r²SCAN predicts that tetragonal TiNi14Sb (P4/mmm, No. 123) has a net magnetic moment of 0.42 μB/atom.